Calculated properties

HSE06 with a spin-orbit shift run on bilayer with PbI2 on top of BiITe finished: calculated lower sheet's gap = 0.974 eV, calculated upper sheet's gap = 2.450 eV
HSE06 with a spin-orbit shift run on PbBi2Te4 on BiClTe finished: calculated lower sheet's gap = 1.337 eV, calculated upper sheet's gap = 0.449 eV